| formula | symmetry | functional | computed largest energy gap near the Fermi level [eV] | computed E_LUMO − E_HOMO [eV] |
|---|---|---|---|---|
| Pt3Rb2Se4 | Fmmm | HSE06 hybrid DFT | 1.971 | 1.971 |